Relaxed structures from a DFT study of SiH2I2 adsorbed on Si-terminated C54-TiSi2(111) precovered with 4.4 CH3CH(CH3)O per nm²

They can include metastable forms and reference structures, such as a clean host or a free molecule. Learned potentials proposed many of the starting structures, and made any amorphous part.

A slab (C18H44I2O6Si49Ti24), relaxed in rev-vdW-DF2 with the first 30 atoms held:
143
Lattice="11.8869 0 0 -3.2621 11.4608 0 0 0 30" pbc="T T F"
Si 0.07 2.651 6
Si 6.014 2.651 6
Si 2.945 6.471 6
Si 8.889 6.471 6
Si -0.123 10.292 6
Si 5.82 10.292 6
Si 3.042 1.896 6.934
Si 8.986 1.896 6.934
Si -0.026 5.716 6.934
Si 5.917 5.716 6.934
Si 2.849 9.536 6.934
Si 8.792 9.536 6.934
Ti 5.072 0.384 7.256
Ti 11.016 0.384 7.256
Ti 2.004 4.204 7.256
Ti 7.947 4.204 7.256
Ti -1.065 8.024 7.256
Ti 4.879 8.024 7.256
Ti -0.968 3.448 8.19
Ti 4.975 3.448 8.19
Ti 1.907 7.269 8.19
Ti 7.85 7.269 8.19
Ti -1.162 11.089 8.19
Ti 4.782 11.089 8.19
Si 1.062 1.936 8.512
Si 7.005 1.936 8.512
Si 3.937 5.757 8.512
Si 9.88 5.757 8.512
Si 0.868 9.577 8.512
Si 6.812 9.577 8.512
Si 3.985 1.19 9.439
Si 9.928 1.191 9.438
Si 0.912 5.019 9.448
Si 6.856 5.019 9.448
Si -2.125 8.854 9.442
Si 3.818 8.854 9.442
Si 2.919 3.447 9.717
Si 8.863 3.447 9.718
Si -0.147 7.277 9.693
Si 5.796 7.276 9.692
Si 2.72 11.088 9.736
Si 8.663 11.088 9.735
Si 2.804 6.477 10.525
Si 8.748 6.477 10.528
Si -0.054 2.725 10.556
Si 5.89 2.726 10.556
Si -0.198 10.344 10.702
Si 5.744 10.346 10.7
Ti 1.967 1.195 11.062
Ti 7.911 1.196 11.062
Ti -1.112 5 11.081
Ti 4.831 5 11.08
Ti 1.813 8.777 11.079
Ti 7.755 8.778 11.079
Ti 1.918 4.22 11.937
Ti 7.861 4.22 11.938
Ti -1.148 8.059 11.865
Ti 4.795 8.059 11.863
Ti 4.944 0.328 11.99
Ti 10.888 0.33 11.989
Si 3.966 2.719 12.174
Si 9.91 2.722 12.175
Si 0.786 6.506 12.181
Si 6.73 6.505 12.18
Si -2.186 10.331 12.175
Si 3.759 10.331 12.177
Si 0.387 2.291 12.875
Si 6.33 2.289 12.873
Si 3.131 6.467 12.873
Si 9.075 6.468 12.878
Si 0.014 9.448 13.576
Si 5.967 9.454 13.566
O 0.771 10.979 13.802
O 6.719 10.986 13.798
O 1.185 3.455 13.885
O 7.123 3.456 13.884
H 4.401 1.298 14.685
H 10.33 1.311 14.68
H 0.458 5.213 14.675
H 6.393 5.206 14.689
H 7.908 0.847 14.883
H 1.981 0.871 14.914
C 10 0.327 15.046
H -0.65 7.032 15.03
H 5.319 7.028 14.992
C 4.066 0.317 15.051
C 0.804 4.235 15.059
C 6.741 4.226 15.064
H 4.729 3.434 15.177
H 10.683 3.431 15.181
H 3.327 8.486 15.249
O 0.047 8.982 15.179
O 5.998 8.981 15.168
H 2.839 4.925 15.313
H 8.772 4.926 15.327
H 9.262 8.517 15.306
H 2.79 11.053 15.474
H 8.725 11.084 15.486
C 8.617 0.481 15.641
C 2.689 0.481 15.66
C 5.344 7.84 15.746
C 5.619 3.538 15.815
C -0.318 3.56 15.82
C -0.608 7.851 15.777
C 2.058 4.411 15.894
C 7.996 4.395 15.9
C 1.844 11.22 16.005
C 7.773 11.24 16.01
C 3.914 8.187 16.13
H -0.95 10.995 16.066
H 4.989 11 16.067
H 5.938 2.541 16.157
H 0.003 2.577 16.2
H 2.442 3.428 16.207
H 8.39 3.411 16.194
C -2.028 8.213 16.18
H 1.513 10.273 16.448
H 7.445 10.289 16.445
H 2.754 1.208 16.486
H 8.671 1.228 16.45
H 7.196 7.175 16.645
H 3.43 7.306 16.58
H 9.373 7.339 16.639
H 5.339 4.135 16.697
H -0.61 4.183 16.679
H 1.255 7.194 16.66
H 5.287 0.485 16.815
H 11.197 0.505 16.823
H 1.84 5.004 16.794
H 7.778 4.969 16.813
C 6.169 7.41 16.949
H -2.027 9.032 16.917
H 3.897 9.005 16.868
C 0.229 7.426 16.972
H 5.724 6.522 17.424
H -0.208 6.537 17.454
H 0.268 8.237 17.717
H 6.205 8.22 17.694
H 6.834 2.01 18.367
I 9.841 2.641 19.389
Si 7.62 1.612 19.564
I 4.486 10.629 19.63
H 6.988 2.088 20.821

A slab (C18H44I2O6Si49Ti24), relaxed in rev-vdW-DF2 with the first 30 atoms held:
143
Lattice="11.8869 0 0 -3.2621 11.4608 0 0 0 30" pbc="T T F"
Si 0.07 2.651 6
Si 6.014 2.651 6
Si 2.945 6.471 6
Si 8.889 6.471 6
Si -0.123 10.292 6
Si 5.82 10.292 6
Si 3.042 1.896 6.934
Si 8.986 1.896 6.934
Si -0.026 5.716 6.934
Si 5.917 5.716 6.934
Si 2.849 9.536 6.934
Si 8.792 9.536 6.934
Ti 5.072 0.384 7.256
Ti 11.016 0.384 7.256
Ti 2.004 4.204 7.256
Ti 7.947 4.204 7.256
Ti -1.065 8.024 7.256
Ti 4.879 8.024 7.256
Ti -0.968 3.448 8.19
Ti 4.975 3.448 8.19
Ti 1.907 7.269 8.19
Ti 7.85 7.269 8.19
Ti -1.162 11.089 8.19
Ti 4.782 11.089 8.19
Si 1.062 1.936 8.512
Si 7.005 1.936 8.512
Si 3.937 5.757 8.512
Si 9.88 5.757 8.512
Si 0.868 9.577 8.512
Si 6.812 9.577 8.512
Si 3.987 1.191 9.438
Si 9.929 1.191 9.439
Si 0.912 5.019 9.447
Si 6.856 5.019 9.448
Si -2.125 8.853 9.443
Si 3.818 8.853 9.442
Si 2.92 3.446 9.717
Si 8.863 3.446 9.718
Si -0.147 7.276 9.693
Si 5.796 7.276 9.693
Si 2.72 11.088 9.734
Si 8.663 11.087 9.734
Si 2.804 6.475 10.529
Si 8.747 6.475 10.528
Si -0.053 2.726 10.556
Si 5.89 2.725 10.558
Si -0.198 10.344 10.699
Si 5.745 10.344 10.699
Ti 1.969 1.194 11.058
Ti 7.911 1.195 11.061
Ti -1.113 4.999 11.079
Ti 4.831 4.999 11.081
Ti 1.812 8.777 11.078
Ti 7.755 8.776 11.079
Ti 1.917 4.218 11.937
Ti 7.862 4.218 11.939
Ti -1.15 8.058 11.864
Ti 4.793 8.057 11.864
Ti 4.946 0.328 11.988
Ti 10.888 0.327 11.987
Si 3.968 2.72 12.175
Si 9.911 2.719 12.174
Si 0.785 6.503 12.18
Si 6.728 6.503 12.182
Si -2.183 10.329 12.173
Si 3.759 10.329 12.174
Si 0.391 2.278 12.871
Si 6.332 2.287 12.877
Si 3.129 6.467 12.88
Si 9.072 6.468 12.878
Si 0.043 9.438 13.561
Si 5.965 9.453 13.564
O 0.778 10.98 13.794
O 6.711 10.988 13.795
O 7.13 3.448 13.89
O 1.179 3.451 13.874
H 4.375 1.303 14.684
H 10.375 1.292 14.691
H 0.479 5.201 14.699
H 6.403 5.196 14.701
H 1.966 0.813 14.91
C 4.063 0.312 15.046
H 7.958 0.903 14.951
H -0.609 7.017 14.995
H 5.326 7.033 14.999
C 10.035 0.311 15.052
C 0.812 4.212 15.063
C 6.759 4.217 15.073
H 4.758 3.399 15.214
H 10.681 3.438 15.169
O 0.107 8.958 15.159
O 6.005 8.987 15.165
H 2.854 4.882 15.327
H 8.791 4.923 15.318
H 3.347 8.483 15.368
H 9.325 8.5 15.358
H 8.744 10.991 15.426
H 2.803 11.086 15.451
C 2.683 0.441 15.657
C 8.667 0.484 15.681
C -0.318 3.534 15.812
C 5.65 3.529 15.844
C -0.536 7.819 15.756
C 5.385 7.837 15.761
C 2.073 4.351 15.895
C 8.022 4.39 15.897
C 1.857 11.229 15.99
C 7.821 11.194 15.984
H -0.933 10.947 16.064
H 5.017 10.995 16.069
H -0.008 2.538 16.162
H 5.986 2.546 16.209
H 2.453 3.354 16.165
H 8.418 3.406 16.186
C -1.94 8.184 16.209
C 3.976 8.177 16.217
H 1.547 10.272 16.425
H 7.476 10.263 16.448
H 2.726 1.169 16.483
H 8.755 1.19 16.522
H 1.345 7.117 16.56
H 7.285 7.185 16.558
H -0.594 4.135 16.692
H 5.368 4.145 16.712
H 3.517 7.291 16.684
H 9.471 7.307 16.675
H 5.292 0.492 16.804
H 11.314 0.464 16.776
H 1.867 4.91 16.818
H 7.809 4.964 16.811
C 0.336 7.363 16.914
C 6.27 7.397 16.915
H -1.912 8.995 16.955
H 3.993 8.988 16.963
H -0.098 6.476 17.4
H 5.862 6.495 17.395
H 0.418 8.163 17.668
H 6.329 8.194 17.675
H 4.077 2.311 18.218
I 1.107 2.019 19.477
Si 3.445 2.755 19.488
I 3.652 5.196 19.63
H 4.114 2.163 20.674

A slab (C18H44I2O6Si49Ti24), relaxed in rev-vdW-DF2 with the first 30 atoms held:
143
Lattice="11.8869 0 0 -3.2621 11.4608 0 0 0 30" pbc="T T F"
Si 0.07 2.651 6
Si 6.014 2.651 6
Si 2.945 6.471 6
Si 8.889 6.471 6
Si -0.123 10.292 6
Si 5.82 10.292 6
Si 3.042 1.896 6.934
Si 8.986 1.896 6.934
Si -0.026 5.716 6.934
Si 5.917 5.716 6.934
Si 2.849 9.536 6.934
Si 8.792 9.536 6.934
Ti 5.072 0.384 7.256
Ti 11.016 0.384 7.256
Ti 2.004 4.204 7.256
Ti 7.947 4.204 7.256
Ti -1.065 8.024 7.256
Ti 4.879 8.024 7.256
Ti -0.968 3.448 8.19
Ti 4.975 3.448 8.19
Ti 1.907 7.269 8.19
Ti 7.85 7.269 8.19
Ti -1.162 11.089 8.19
Ti 4.782 11.089 8.19
Si 1.062 1.936 8.512
Si 7.005 1.936 8.512
Si 3.937 5.757 8.512
Si 9.88 5.757 8.512
Si 0.868 9.577 8.512
Si 6.812 9.577 8.512
Si 9.909 1.191 9.437
Si 0.901 5.034 9.44
Si 6.853 5.024 9.443
Si 3.841 8.868 9.432
Si 3.97 1.166 9.453
Si -2.115 8.862 9.457
Si 8.854 3.446 9.711
Si 2.931 3.451 9.722
Si -0.171 7.285 9.699
Si 5.812 7.286 9.721
Si 2.698 11.091 9.728
Si 8.653 11.092 9.739
Si -0.092 2.695 10.458
Si 2.896 6.537 10.542
Si 8.728 6.49 10.466
Si 5.842 2.681 10.558
Si 5.749 10.355 10.679
Si -0.228 10.335 10.818
Ti 1.935 1.207 11.042
Ti 1.828 8.788 10.981
Ti 7.876 1.201 11.063
Ti -1.092 4.998 11.145
Ti 4.861 4.968 11.127
Ti 7.798 8.81 11.119
Ti 7.765 4.25 11.871
Ti 4.811 8.113 11.891
Ti 4.921 0.323 12.019
Ti 10.828 0.356 11.968
Ti 1.983 4.221 11.961
Ti -1.088 8.048 12.001
Si 0.898 6.512 12.059
Si 3.735 10.358 12.11
Si 3.932 2.618 12.245
Si 9.72 2.722 12.188
Si 6.656 6.526 12.26
Si -2.134 10.443 12.364
H 3.629 4.802 12.704
Si 0.142 2.617 12.75
Si 8.991 6.475 12.762
Si 3.188 6.508 12.969
Si 6.331 2.413 13.06
Si 6.126 9.428 13.6
O 6.599 11.081 13.769
O -0.527 8.428 14.083
O 0.684 10.918 14.1
H 8.225 4.493 14.221
Si -0.801 10.095 14.306
Si 1.974 3.431 14.409
H -0.034 6.477 14.399
H 0.348 0.617 14.584
H 9.935 1.473 14.613
H 6.656 0.004 14.666
O 6.727 2.24 14.686
H 2.933 9.738 14.711
H 2.165 2.012 14.84
C 10.116 0.45 14.984
C -0.235 7.346 15.046
H 6.687 4.869 15.087
H 5.777 6.942 15.053
H 1.843 7.881 15.142
O 6.509 8.891 15.136
C 7.682 4.412 15.184
C 2.841 10.702 15.226
H 4.687 1.757 15.292
C 11.549 0.249 15.359
H 9.825 6.246 15.4
C 1.397 11.063 15.395
H 8.601 2.53 15.482
H 8.449 10.64 15.491
C 7.592 2.962 15.577
H 3.857 8.301 15.684
C 1.029 7.618 15.831
C 5.941 7.733 15.81
H 8.161 0.264 15.908
I 3.731 4.613 15.934
H 8.28 4.974 15.913
C -1.487 7.055 15.866
H -2.129 7.94 15.91
O -1.244 10.36 15.867
C 4.378 0.965 15.976
I -0.084 3.806 16.037
H 0.973 10.303 16.061
C 9.215 0.176 16.166
H 3.312 1.077 16.193
H 3.285 10.602 16.226
H -0.093 0.775 16.289
H 1.319 6.694 16.354
C 4.614 8.105 16.447
H 7.906 7.08 16.474
H 0.923 8.412 16.582
H 6.154 10.653 16.604
H 9.445 0.946 16.919
H 4.94 1.101 16.91
H -1.238 6.737 16.889
C 6.902 7.242 16.876
C 7.123 2.797 17.017
H 8.553 9.24 17.008
H 4.252 7.281 17.077
H 4.734 8.997 17.08
H 6.139 3.264 17.166
H 7.056 1.738 17.299
H 6.532 6.287 17.28
H -0.772 8.963 17.32
C -1.278 9.936 17.256
H 7.849 3.282 17.688
H 6.957 7.961 17.706
C -2.712 9.759 17.742
H 8.707 10.728 17.965
H 0.52 10.957 18.013
H 2.283 0.464 18.084
C -0.561 10.912 18.181
H 9.187 9.162 18.667
H -0.724 10.576 19.216

A slab (C18H44I2O6Si49Ti24), relaxed in rev-vdW-DF2 with the first 30 atoms held:
143
Lattice="11.8869 0 0 -3.2621 11.4608 0 0 0 30" pbc="T T F"
Si 0.07 2.651 6
Si 6.014 2.651 6
Si 2.945 6.471 6
Si 8.889 6.471 6
Si -0.123 10.292 6
Si 5.82 10.292 6
Si 3.042 1.896 6.934
Si 8.986 1.896 6.934
Si -0.026 5.716 6.934
Si 5.917 5.716 6.934
Si 2.849 9.536 6.934
Si 8.792 9.536 6.934
Ti 5.072 0.384 7.256
Ti 11.016 0.384 7.256
Ti 2.004 4.204 7.256
Ti 7.947 4.204 7.256
Ti -1.065 8.024 7.256
Ti 4.879 8.024 7.256
Ti -0.968 3.448 8.19
Ti 4.975 3.448 8.19
Ti 1.907 7.269 8.19
Ti 7.85 7.269 8.19
Ti -1.162 11.089 8.19
Ti 4.782 11.089 8.19
Si 1.062 1.936 8.512
Si 7.005 1.936 8.512
Si 3.937 5.757 8.512
Si 9.88 5.757 8.512
Si 0.868 9.577 8.512
Si 6.812 9.577 8.512
Si 3.992 1.204 9.443
Si 9.918 1.18 9.446
Si 0.917 5.027 9.442
Si 6.856 5.017 9.451
Si -2.119 8.855 9.451
Si 3.824 8.852 9.452
Si 8.873 3.442 9.706
Si 2.918 3.453 9.71
Si -0.146 7.275 9.707
Si 5.8 7.272 9.71
Si 2.735 11.084 9.746
Si 8.662 11.083 9.738
Si 5.881 2.698 10.547
Si 2.823 6.473 10.542
Si 8.755 6.497 10.529
Si -0.063 2.721 10.551
Si -0.185 10.361 10.677
Si 5.733 10.357 10.689
Ti 1.951 1.196 11.048
Ti 7.903 1.215 11.111
Ti -1.098 5.003 11.077
Ti 4.861 4.977 11.121
Ti 1.821 8.787 11.101
Ti 7.762 8.797 11.094
Ti 1.905 4.218 11.933
Ti 7.837 4.221 11.869
Ti -1.155 8.061 11.884
Ti 4.788 8.068 11.883
Ti 10.885 0.326 12.004
Ti 4.968 0.378 11.983
Si 3.949 2.7 12.152
Si 9.871 2.744 12.201
Si 0.788 6.505 12.175
Si 6.722 6.503 12.196
Si -2.154 10.332 12.174
Si 3.784 10.355 12.202
Si 0.329 2.328 12.877
Si 9.064 6.414 12.885
Si 3.127 6.46 12.901
Si 6.229 2.547 13.068
Si 0.318 9.496 13.428
Si 6.248 9.425 13.456
O 1.234 3.437 13.848
O 0.803 11.127 13.763
O 6.718 11.062 13.78
H 1.666 0.59 14.592
H 7.551 0.316 14.719
H 9.753 1.413 14.682
H 3.963 1.478 14.693
O 6.24 2.569 14.761
H 8.595 3.876 14.776
H 0.875 5.21 14.806
H 6.001 6.871 14.824
H -0.091 6.988 14.842
C 3.781 0.436 15.003
C 9.687 0.363 15.016
O 0.613 8.935 14.974
O 6.588 8.858 14.992
C 1.059 4.165 15.103
H 6.226 4.607 15.142
H 3.199 4.443 15.222
H -1.049 3.715 15.264
C 2.334 0.271 15.405
C 8.284 0.083 15.502
C 6.6 3.674 15.611
C 6.126 7.646 15.608
C 0.098 7.763 15.613
H 4.036 8.242 15.559
H -1.969 8.436 15.583
H 11.751 0.264 15.655
H -1.161 10.691 15.666
H 5.781 0.152 15.766
C 8.112 3.764 15.762
C 2.377 4.057 15.847
H 4.905 10.501 15.818
C -0.135 3.636 15.87
C 4.747 0.076 16.116
C 10.749 0.09 16.065
H 2.589 3.008 16.094
H 2.075 7.002 16.057
H 8.122 6.956 16.059
H 0.016 2.587 16.162
H 8.505 2.854 16.239
H 2.134 0.896 16.29
C 4.78 7.873 16.282
C -1.219 8.078 16.305
H 8.064 0.728 16.366
H 8.396 4.628 16.38
H 7.426 10.514 16.418
H 1.298 10.527 16.496
C 7.197 7.21 16.591
C 1.158 7.283 16.591
H 4.41 6.924 16.701
H 4.826 3.38 16.832
H -0.281 4.226 16.788
H 2.346 4.636 16.782
H -1.613 7.17 16.789
H 4.615 0.801 16.935
H 10.597 0.773 16.917
C 5.913 3.467 16.955
H 4.871 8.6 17.106
H -1.07 8.842 17.084
H 6.863 6.333 17.164
H 0.795 6.417 17.165
H 7.412 8.025 17.301
H 1.403 8.088 17.302
H 6.284 2.547 17.432
H 6.121 4.31 17.632
H -2.374 10.585 18.192
I 1.584 2.07 19.353
Si -1.886 11.089 19.501
I 0.271 10.036 19.993
H -2.827 10.772 20.605

A slab (C18H44I2O6Si49Ti24), relaxed in rev-vdW-DF2 with the first 30 atoms held:
143
Lattice="11.8869 0 0 -3.2621 11.4608 0 0 0 30" pbc="T T F"
Si 0.07 2.651 6
Si 6.014 2.651 6
Si 2.945 6.471 6
Si 8.889 6.471 6
Si -0.123 10.292 6
Si 5.82 10.292 6
Si 3.042 1.896 6.934
Si 8.986 1.896 6.934
Si -0.026 5.716 6.934
Si 5.917 5.716 6.934
Si 2.849 9.536 6.934
Si 8.792 9.536 6.934
Ti 5.072 0.384 7.256
Ti 11.016 0.384 7.256
Ti 2.004 4.204 7.256
Ti 7.947 4.204 7.256
Ti -1.065 8.024 7.256
Ti 4.879 8.024 7.256
Ti -0.968 3.448 8.19
Ti 4.975 3.448 8.19
Ti 1.907 7.269 8.19
Ti 7.85 7.269 8.19
Ti -1.162 11.089 8.19
Ti 4.782 11.089 8.19
Si 1.062 1.936 8.512
Si 7.005 1.936 8.512
Si 3.937 5.757 8.512
Si 9.88 5.757 8.512
Si 0.868 9.577 8.512
Si 6.812 9.577 8.512
Si 3.986 1.191 9.438
Si 9.929 1.191 9.438
Si 0.913 5.02 9.447
Si 6.856 5.019 9.448
Si -2.125 8.853 9.443
Si 3.818 8.853 9.442
Si 2.92 3.447 9.717
Si 8.863 3.447 9.717
Si -0.147 7.277 9.693
Si 5.796 7.276 9.694
Si 2.72 11.088 9.734
Si 8.664 11.087 9.734
Si 2.805 6.476 10.529
Si 8.748 6.477 10.528
Si -0.053 2.726 10.555
Si 5.89 2.725 10.555
Si -0.198 10.345 10.7
Si 5.745 10.344 10.7
Ti 1.968 1.195 11.059
Ti 7.911 1.196 11.061
Ti -1.112 5 11.079
Ti 4.832 4.999 11.081
Ti 1.813 8.778 11.078
Ti 7.755 8.777 11.079
Ti 1.918 4.219 11.937
Ti 7.862 4.22 11.939
Ti -1.148 8.059 11.866
Ti 4.795 8.059 11.866
Ti 4.946 0.33 11.986
Ti 10.888 0.329 11.985
Si 3.967 2.721 12.174
Si 9.91 2.72 12.173
Si 0.787 6.505 12.18
Si 6.73 6.505 12.181
Si -2.184 10.331 12.175
Si 3.758 10.331 12.175
Si 0.389 2.282 12.869
Si 6.331 2.291 12.873
Si 3.132 6.467 12.88
Si 9.075 6.469 12.879
Si 0.037 9.446 13.566
Si 5.961 9.457 13.568
O 0.78 10.984 13.791
O 6.712 10.991 13.792
O 1.173 3.454 13.876
O 7.125 3.451 13.89
H 4.407 1.304 14.675
H 10.392 1.294 14.683
H 0.452 5.208 14.673
H 6.393 5.207 14.678
H 1.992 0.844 14.92
C 4.085 0.318 15.042
C 10.051 0.315 15.049
H 7.975 0.914 14.968
H -0.586 7.023 15.021
H 5.344 7.036 15.023
C 0.788 4.226 15.053
C 6.74 4.23 15.063
H 4.731 3.426 15.182
H 10.659 3.444 15.151
O 0.097 8.977 15.168
O 6.004 8.998 15.172
H 2.822 4.912 15.329
H 8.772 4.928 15.327
H 9.319 8.48 15.337
H 3.348 8.475 15.355
H -3.124 10.99 15.4
H 2.818 11.063 15.429
C 2.712 0.469 15.664
C 8.691 0.496 15.691
C -0.345 3.551 15.799
C 5.616 3.555 15.823
C -0.536 7.837 15.771
C 5.388 7.85 15.775
C 2.039 4.385 15.896
C 7.992 4.406 15.902
C 1.881 11.226 15.978
C 7.845 11.194 15.969
H -0.913 10.984 16.083
H 5.04 11.012 16.09
H -0.034 2.56 16.162
H 5.94 2.573 16.201
H 2.422 3.394 16.184
H 8.379 3.422 16.207
C -1.952 8.186 16.201
C 3.971 8.181 16.213
H 1.561 10.277 16.425
H 7.503 10.263 16.434
H 2.772 1.205 16.481
H 8.791 1.208 16.527
H 1.346 7.185 16.617
H 7.286 7.228 16.605
H -0.631 4.161 16.67
H 5.325 4.181 16.682
H 3.516 7.294 16.681
H 9.468 7.307 16.672
H 5.338 0.492 16.784
H 11.348 0.462 16.759
H 1.82 4.955 16.809
H 7.77 4.991 16.806
C 0.326 7.413 16.949
C 6.264 7.435 16.946
H -1.946 9.007 16.936
H 3.973 8.998 16.953
H -0.097 6.523 17.44
H 5.859 6.534 17.432
H 0.377 8.224 17.694
H 6.304 8.242 17.695
H 4.114 2.311 18.27
I 1.113 2.008 19.455
Si 3.443 2.768 19.515
I 3.623 5.212 19.629
H 4.085 2.2 20.729

A slab (C18H44I2O6Si49Ti24), relaxed in rev-vdW-DF2 with the first 30 atoms held:
143
Lattice="11.8869 0 0 -3.2621 11.4608 0 0 0 30" pbc="T T F"
Si 0.07 2.651 6
Si 6.014 2.651 6
Si 2.945 6.471 6
Si 8.889 6.471 6
Si -0.123 10.292 6
Si 5.82 10.292 6
Si 3.042 1.896 6.934
Si 8.986 1.896 6.934
Si -0.026 5.716 6.934
Si 5.917 5.716 6.934
Si 2.848 9.536 6.934
Si 8.792 9.536 6.934
Ti 5.072 0.384 7.256
Ti 11.016 0.384 7.256
Ti 2.004 4.204 7.256
Ti 7.947 4.204 7.256
Ti -1.065 8.024 7.256
Ti 4.878 8.024 7.256
Ti -0.968 3.448 8.19
Ti 4.975 3.448 8.19
Ti 1.907 7.269 8.19
Ti 7.85 7.269 8.19
Ti -1.162 11.089 8.19
Ti 4.782 11.089 8.19
Si 1.062 1.936 8.512
Si 7.005 1.936 8.512
Si 3.937 5.757 8.512
Si 9.88 5.757 8.512
Si 0.868 9.577 8.512
Si 6.812 9.577 8.512
Si 3.994 1.2 9.447
Si 9.922 1.181 9.448
Si 0.915 5.024 9.444
Si -2.119 8.857 9.447
Si 3.825 8.853 9.447
Si 6.853 5.016 9.453
Si 8.874 3.44 9.707
Si 2.919 3.451 9.713
Si -0.146 7.275 9.698
Si 5.8 7.272 9.704
Si 2.735 11.086 9.746
Si 8.659 11.086 9.736
Si 5.878 2.701 10.544
Si 2.82 6.468 10.535
Si 8.75 6.494 10.521
Si -0.064 2.721 10.557
Si -0.186 10.357 10.691
Si 5.731 10.36 10.703
Ti 1.954 1.196 11.056
Ti 7.903 1.219 11.116
Ti -1.1 5.004 11.078
Ti 4.86 4.979 11.126
Ti 1.821 8.775 11.084
Ti 7.756 8.79 11.08
Ti 1.908 4.219 11.938
Ti 7.844 4.227 11.865
Ti -1.15 8.066 11.868
Ti 4.79 8.074 11.871
Ti 10.888 0.33 11.999
Ti 4.968 0.371 11.975
Si 3.96 2.698 12.171
Si 9.883 2.745 12.212
Si 0.781 6.507 12.186
Si 6.717 6.507 12.21
Si -2.169 10.335 12.177
Si 3.778 10.365 12.219
Si 0.355 2.317 12.883
Si 9.056 6.442 12.872
Si 3.115 6.483 12.889
Si 6.263 2.522 13.047
Si 6.103 9.425 13.519
Si 0.136 9.457 13.51
O 0.805 11.023 13.763
O 6.756 10.997 13.794
O 1.241 3.442 13.865
H 4.44 1.307 14.739
O 6.353 2.537 14.739
H 10.288 1.298 14.763
H 8.558 4.119 14.755
H 0.751 5.203 14.802
H 5.599 6.912 14.881
H -0.422 6.985 14.931
H 2.045 0.868 15.01
C 4.13 0.302 15.053
C 10.052 0.271 15.085
H 7.933 0.719 15.107
C 1.027 4.179 15.107
O 0.291 8.929 15.082
O 6.304 8.859 15.074
H 3.145 4.623 15.211
H 6.134 4.555 15.171
H 10.85 3.554 15.33
H 2.845 10.965 15.357
H -3.052 11.107 15.358
H 3.674 8.396 15.472
H -2.344 8.453 15.486
C 6.612 3.654 15.607
C 2.762 0.39 15.695
C 8.11 3.89 15.737
C 5.722 7.686 15.667
C -0.291 7.773 15.7
C 8.697 0.27 15.755
C 2.355 4.187 15.844
C -0.101 3.56 15.908
C 1.946 11.185 15.95
H 5.134 10.718 16.048
H -0.874 10.863 15.989
C 7.917 11.203 15.953
H 8.6 2.993 16.14
H 2.645 3.159 16.101
H 0.149 2.529 16.203
C 4.355 8.016 16.248
H 7.648 6.912 16.266
H 1.654 7.059 16.322
C -1.655 8.117 16.276
H 8.319 4.733 16.413
H 7.666 10.224 16.377
H 1.615 10.266 16.447
H 2.838 1.006 16.606
H 5.482 0.472 16.707
H 8.76 0.875 16.674
H 3.91 7.108 16.684
C 6.692 7.192 16.726
H 11.369 0.448 16.778
H 4.896 3.161 16.848
H -0.272 4.148 16.824
H 2.279 4.774 16.77
H 9.797 7.227 16.756
C 0.682 7.301 16.769
C 5.976 3.336 16.955
H 4.446 8.771 17.046
H -1.569 8.91 17.037
H 6.278 6.316 17.246
H 0.291 6.41 17.283
H 6.436 2.429 17.377
H 6.877 7.982 17.471
H 0.833 8.093 17.52
H 6.129 4.162 17.666
I 9.961 2.54 19.33
I 3.969 10.999 19.572
H 6.833 2.702 20.153
Si 7.92 1.728 20.427
H 8.196 1.603 21.88
